[r²SCAN] orthorhombic Au4GaSn [Cmc21]: Vzz at the Ga nucleus = -3.50 ×10²¹ V/m², EFG asymmetry parameter η at the Ga site = 0.47, Ga quadrupolar coupling constant CQ (absolute value) = 14.5 MHz, highest Ga NQR frequency = 7.49 MHz, Vzz at the Sn nucleus = -8.16 ×10²¹ V/m², EFG asymmetry parameter η at the Sn site = 0.31
[r²SCAN] cubic V6AlAs [Pm-3]: Vzz at the V nucleus = -3.06 ×10²¹ V/m², EFG asymmetry parameter η at the V site = 0.03, V quadrupolar coupling constant CQ (absolute value) = 3.84 MHz, highest V NQR frequency = 0.824 MHz, Vzz at the Al nucleus = 0.00 ×10²¹ V/m², Vzz at the As nucleus = 0.00 ×10²¹ V/m²
[r²SCAN] rhombohedral Y4RuPd2 [R-3m]: Vzz at the Ru nucleus = 1.44 ×10²¹ V/m², EFG asymmetry parameter η at the Ru site = 0.00, Ru quadrupolar coupling constant CQ (absolute value) = 16.0 MHz, highest Ru NQR frequency = 4.80 MHz, Vzz at the Pd nucleus = -3.20 ×10²¹ V/m², EFG asymmetry parameter η at the Pd site = 0.00
[r²SCAN] FrZnGaF6 [Imma]: Vzz at the Fr nucleus = -1.60 ×10²¹ V/m², EFG asymmetry parameter η at the Fr site = 0.26, Vzz at the Zn nucleus = -3.92 ×10²¹ V/m², EFG asymmetry parameter η at the Zn site = 0.09, Zn quadrupolar coupling constant CQ (absolute value) = 11.6 MHz, highest Zn NQR frequency = 3.46 MHz
[r²SCAN] rhombohedral ZrMoC2 [R-3m]: Vzz at the Zr nucleus = 2.80 ×10²¹ V/m², EFG asymmetry parameter η at the Zr site = 0.00, Zr quadrupolar coupling constant CQ (absolute value) = 11.9 MHz, highest Zr NQR frequency = 3.57 MHz, Vzz at the Mo nucleus = -7.59 ×10²¹ V/m², EFG asymmetry parameter η at the Mo site = 0.00
[r²SCAN] hexagonal BaYPd4In2 [P-6m2]: Vzz at the Ba nucleus = -15.4 ×10²¹ V/m², EFG asymmetry parameter η at the Ba site = 0.00, Ba quadrupolar coupling constant CQ (absolute value) = 87.7 MHz, highest Ba NQR frequency = 43.8 MHz, Vzz at the Y nucleus = -4.49 ×10²¹ V/m², EFG asymmetry parameter η at the Y site = 0.00
[r2SCAN+U] monoclinic KGeWO5 [C2/c]: Vzz at the K nucleus = 3.09 ×10²¹ V/m², EFG asymmetry parameter η at the K site = 0.07, K quadrupolar coupling constant CQ (absolute value) = 4.51 MHz, highest K NQR frequency = 2.26 MHz, Vzz at the Ge nucleus = 1.74 ×10²¹ V/m², EFG asymmetry parameter η at the Ge site = 0.67
[r2SCAN+U] monoclinic Cr(PO4)F [C2/c]: Vzz at the Cr nucleus = 4.33 ×10²¹ V/m², EFG asymmetry parameter η at the Cr site = 0.81, Cr quadrupolar coupling constant CQ (absolute value) = 15.7 MHz, highest Cr NQR frequency = 8.67 MHz, Vzz at the P nucleus = 0.83 ×10²¹ V/m², EFG asymmetry parameter η at the P site = 0.56
[r²SCAN] tetragonal Zr3NbRu2 [P4/mmm]: Vzz at the Nb nucleus = 4.70 ×10²¹ V/m², EFG asymmetry parameter η at the Nb site = 0.00, Nb quadrupolar coupling constant CQ (absolute value) = 36.3 MHz, highest Nb NQR frequency = 6.06 MHz, Vzz at the Ru nucleus = -1.40 ×10²¹ V/m², EFG asymmetry parameter η at the Ru site = 0.00
[r²SCAN] hexagonal Hf3FeAl3Si2 [P-62m]: Vzz at the Al nucleus = -2.23 ×10²¹ V/m², EFG asymmetry parameter η at the Al site = 0.15, Al quadrupolar coupling constant CQ (absolute value) = 7.92 MHz, highest Al NQR frequency = 2.37 MHz, Vzz at the Si nucleus = -1.72 ×10²¹ V/m², EFG asymmetry parameter η at the Si site = 0.00
[r²SCAN] cubic Ta3CoAl2C [Fd-3m]: Vzz at the Ta nucleus = -26.6 ×10²¹ V/m², EFG asymmetry parameter η at the Ta site = 0.20, Ta quadrupolar coupling constant CQ (absolute value) = 2038 MHz, highest Ta NQR frequency = 435 MHz, Vzz at the Co nucleus = -5.50 ×10²¹ V/m², EFG asymmetry parameter η at the Co site = 0.00
[r2SCAN+rVV10] Cs2MnSnSe4 [Fddd]: Vzz at the Cs nucleus = 4.58 ×10²¹ V/m², EFG asymmetry parameter η at the Cs site = 0.72, Cs quadrupolar coupling constant CQ (absolute value) = 0.380 MHz, highest Cs NQR frequency = 0.077 MHz, Vzz at the Mn nucleus = -0.62 ×10²¹ V/m², EFG asymmetry parameter η at the Mn site = 0.65